Within r2SCAN, CaLa2SnO6 (space group No. 148) is found to have a r2SCAN electronic dielectric constant of 4.15.
Within r2SCAN, Ga3Al2P3S3 (space group No. 25) is found to have a r2SCAN electronic dielectric constant of 6.56.
Cs2NaGaI6 (space group Fm-3m) was studied in r2SCAN, where its r2SCAN electronic dielectric constant equals 4.15.
Within r2SCAN, TlScGa2O6 (space group No. 8) is found to have a r2SCAN electronic dielectric constant of 4.25.